At the r²SCAN level, interstitial W (W_{i}) in ZnInGaO4 (space group R3m) (remark: the spin is unsure; a lower state may be missing; the guest may have taken a host atom's site; this charge state isn't settled) shows a m_loc(W), q = +5, PAW-sphere projection of 0.80 μB and a m_loc(W), q = +4, PAW-sphere projection of 1.01 μB.